{"formula": "O interstitial near the amorphous HfO2/amorphous In2O3 interface", "case": "in amorphous In2O3, 1.0 Å from interface 1, coordinated by 1 Hf and 2 In in charge state +2 and by 2 Hf and 2 In in charge state -2", "xc": "HISS", "remark": "one site in one model; the glass itself may hold the carrier; the defect moves or rebonds away from this site; not converged with the cell's size; its depth differs with its charge; the same calculation in HSE06 missed its lab check", "transition level above valence band of amorphous In2O3 (0/-2) [eV]": 2.25}